compound & system & method & remark & lowest segregation energy, referenced to a substitutional site in bulk CuAl$_2$ (negative values favour segregation) [eV] \\
\hline
Si_Al substitutional defect at the (112) symmetric [1$\bar{1}$0]-tilt grain boundary in θ-CuAl$_2$ & one solute atom per 0.83 nm² & DFT (r2SCAN) & not checked against measurements & -0.07 \\